Computed values

compound; space group; method; formation enthalpy [eV per atom]; experiment
TiIn2Ge; P63/mmc; r²SCAN; -0.04; -
MnFe2Pd; P4/mmm; r²SCAN; -0.14; -
CaNiScO4; P21/c; r2SCAN+U; -2.68; -
AuGaHfO3; Pbca, No. 61; r²SCAN; -2.43; -
BiCuNi2O6; Pnma, No. 62; r2SCAN+U+rVV10; -1.01; -
Al54Nb13W14O81; P321, No. 150; r²SCAN; -2.72; -
SnW2Se6; P-1, No. 2; r2SCAN+rVV10; -0.51; -
Sr2Ru2O7; Fd-3m; r²SCAN; -1.89; -
NaBiTc2O6; R32, No. 155; SCAN; -1.59; -
LaCu3Sb2; C2/m, No. 12; r2SCAN+rVV10; -0.53; -
K2Ba3Nb2Re2O13; Cmcm; r²SCAN; -2.60; -
ordered Rb2Ge1.5Si0.5Te3; P2_1, No. 4; r2SCAN+rVV10; -0.52; -
CdBeSe2; Pna2_1, No. 33; HSE06; -0.82; -
ZnGeSiO5; Pnma, No. 62; r²SCAN; -2.17; -
NiCo3F12; C2/c; r2SCAN+U; -2.05; -
AgGeSiTe4; P2/c, No. 13; r2SCAN+rVV10; -0.02; -
ZnSc2GeO6; P2_1/m, No. 11; r2SCAN+U; -2.90; -
CuO; Cccm, No. 66; HSEsol; -0.65; CuO (C2/c): formation enthalpy = -157 kJ/mol (298 K)
KAl23O34; Cm, No. 8; HSE06; -3.04; -
Al2SnAs2; P3m1; r2SCAN+rVV10; -0.45; -
FeTa3N6; R-3, No. 148; r2SCAN+rVV10; -1.03; -
Sr6Ni3O11; Immm, No. 71; r²SCAN; -2.28; -
Mo2Sb3P2; P-1, No. 2; r2SCAN+rVV10; -0.33; -
W6TcSi2; I4/mmm, No. 139; r²SCAN; -0.07; -